First-principles data

HfBaSi3O9 in P-6c2, no. 188, Hf–Si exchange defect, charge: 0 / DFT-r2SCAN / energy to exchange two nearby atoms 3.14 eV
wurtzite CdSe in P63mc, Cd and Se on each other's sites, charge: 0 / r2SCAN+rVV10 (remark: ends as another defect, in which an exchanged atom lies far from the site that it was given) / energy to exchange two nearby atoms 5.09 eV
chalcopyrite AgGaSe2 in I-42d, Ag and Ga on each other's sites, charge: 0 / DFT-r2SCAN / energy to exchange two nearby atoms 1.53 eV
cubic In$_2$Ge$_2$O$_7$, Ge–In antisite pair, charge: 0 / DFT-r2SCAN / energy to exchange two nearby atoms 3.37 eV